| formula | space group | case | method | remark | substitutional energy [eV] |
|---|---|---|---|---|---|
| hexagonal intermetallic Mn3Sn | P63/mmc | Ga_Sn, 1 in 6 | DFT-PBEsol | - | -0.2 |
| A-lanthanum sesquioxide | - | Zr_La, 1 in 12 | PET-OMat-S (machine-learned potential) | - | 1.2 |
| rhombohedral intermetallic MoRh | R-3m | Pt_Rh, under -1% of biaxial strain in the (0001) plane ({111} on the underlying cubic axes), 1 in 16 | DFT-PBEsol | - | -0.3 |
| orthorhombic sodium cadmium antimonide (NaCdSb) | Pnma | In_Cd, 1 in 8 | rVV10 | doubtful: it includes the strain energy of another functional's geometry | 0.4 |
| cubic S3SeZn4 | P-43m | Fe_Zn, 1 in 16 | MACE-MPA-0 (machine-learned potential) | - | 1.5 |
| cubic intermetallic LiMg2Ga | Fm-3m | In_Li, 1 in 8 | PET-OMat-S (machine-learned potential) | - | 0.7 |
| orthorhombic CGe4Si3Sn2 | Imm2 | Al_Si (site 3 of 3), 1 in 9 | DFT (LDA) | doubtful: it includes the strain energy of another functional's geometry | 0.0 |
| alpha-CsCl | Pm-3m | Br substituting for Cl, 1 in 16 | vdW-DF-C09 | doubtful: it includes the strain energy of another functional's geometry | 0.3 |